[HSE06+D3] AlGaSe2 (Cm): theoretical band-gap energy = 2.15 eV
[PBEsol] TiMn (P4/nmm, tetragonal): theoretical band-gap energy = 0.00 eV
[DD-PBE0] ZrS2 (R-3m, rhombohedral): theoretical band-gap energy = 1.42 eV; vs experimental value: ZrS2 (P-3m1): band gap = 1.82 eV
[WC] YGaSiGe (P4/mmm, tetragonal): theoretical band-gap energy = 0.00 eV
[B3PW91] Cs3RbSe2 (P-4m2): theoretical band-gap energy = 3.01 eV
[HSE06] rorisite (CaFCl) (P4/nmm), -2.4% biaxial strain in the (001) plane: theoretical band-gap energy = 7.29 eV
[vdW-DF-cx] CoPdNiSi6 (P3m1): theoretical band-gap energy = 0.00 eV
[HSE12+SOC] W3Mo3Ni2 (P4mm), +4.5% shear strain between [001] and [110]: theoretical band-gap energy = 0.00 eV